DFT (LDA) predicts that ZnIn2Se4 [R3m] (remark: doubtful: it includes the strain energy of another functional's geometry) has a formation energy of -0.48 eV atom⁻¹.
DFT-PBEsol predicts that Ru3Si [Fm-3m] has an average volume per atom of 13.2 Å³ per atom.